compound & case & method & remark & diffusion cross section at 100 eV [Å²] & diffusion cross section at 300 eV [Å²] & diffusion cross section at 1000 eV [Å²] & diffusion cross section at 3000 eV [Å²] \\
\hline
pair of neutral F and Se atoms in vacuum & lowest state found, classical two-body scattering using the repulsive portion of V(R), COM collision energy & scalar-relativistic CCSD(T) & not checked against measurements & 2.58 & 1.59 & 0.754 & 0.339 \\